Computed values

[PBEsol] BaSrZrTiO6 in Pmm2 (remark: doubtful: the cell and its end members may not have kept one structure): BaSrTi2O6–BaSrZr2O6 mixing energy (Pmm2 endmembers as reference) = 13.28 meV atom⁻¹